formula; space group; system; theory; remark; result
AlPO4; P2_1; -; PET-OMat-S (machine-learned potential); without LO-TO splitting; ω_max(Γ) 1231 cm-1
AlLa3O; Pm-3m; -; HISS; -; V/N 26 Å³ per atom
AuPd4La; Cmmm; -; hybrid DFT (HSE06); without LO-TO splitting; ω_max(Γ) 250 cm-1
spinel Ga2ZnO4; -; [111] axis strained uniaxially by -1.5%; DFT (PBEsol); -; "strain energy per atom 2.021 meV atom⁻¹; applied uniaxial stress (σ > 0 for tension) -4.141 GPa"
Hg3CdS3Se; R3m; -; GAM; -; ΔEf -0.1 eV atom⁻¹
CsNa2YCl6; R3; -; r2SCAN+D3(BJ)-ATM; -; ΔEf -2.4 eV atom⁻¹
CoHfGe2; P4/nmm; (110) biaxial strain, ε = +4.5%; DFT (r2SCAN); -; lowest zone-center optical phonon frequency (negative if imaginary) 77.97 cm-1
In2Ba; Imma; -; DFT (r2SCAN); -; V/N 33 Å³ per atom